1. indium monobromide (InBr) [#63], -4.5% (010) biaxial strain: r2SCAN meta-GGA frequency of the lowest Γ-point optical mode (negative values denote imaginary frequencies) 26.53 cm-1
2. Fe4Ni [I4/m]: EAM (force field) frequency of the lowest Γ-point optical mode (negative values denote imaginary frequencies) 178.8 cm-1
3. Ba$_2$Hg$_2$AsSbF$_2$ [#99]: PET-MAD-S 1.6 (machine-learned potential) frequency of the lowest Γ-point optical mode (negative values denote imaginary frequencies) 32.26 cm-1
4. Sr3TiSnO7 [I4mm]: rigid-ion Morse (force field) frequency of the lowest Γ-point optical mode (negative values denote imaginary frequencies) 78.73 cm-1
5. CsSrH$_3$ (cesium strontium hydride) [#221]: DFT (PBEsol) frequency of the lowest Γ-point optical mode (negative values denote imaginary frequencies) 64.63 cm-1
6. USr2P2O10 [C2/m, no. 12]: DFT (PBEsol) frequency of the lowest Γ-point optical mode (negative values denote imaginary frequencies) -58.16 cm-1, one-third of the trace of the high-frequency dielectric tensor 3.252, directionally averaged long-wavelength refractive index 1.803
7. RuLaCs2O6 [Fm-3m, no. 225]: MACE-MPA-0 (machine-learned potential) frequency of the lowest Γ-point optical mode (negative values denote imaginary frequencies) 87.32 cm-1
8. Sc-Ni-Li-Al compound ScNiLiAl [#216]: HSE06 hybrid DFT frequency of the lowest Γ-point optical mode (negative values denote imaginary frequencies) 143.8 cm-1